Simulation summary

crystal & space group & case & functional & result \\
\hline
orthorhombic PdGe(010) surface & - & 3.6 Å thick film & DFT-PBE & mean density of states in a window of roughly ±0.4 eV centred on E$_{F}$ 0.518 states/eV per atom \\
CuInTe2 & P3m1 & (11-20) surface, 8.8 Å film & RPBE & ionization potential 4.4 eV \\
Cd3HgCl5Br3 & Cm & - & MACE-MPA-0+D3(BJ) (machine-learned potential) & softest optical mode frequency at q = 0 (negative if unstable) 27.68 cm-1 \\
Ba4Mg2In2Si3Ge & Fmm2 & - & DFT-PBEsol & ΔE$_{f}$ -0.4 eV atom⁻¹ \\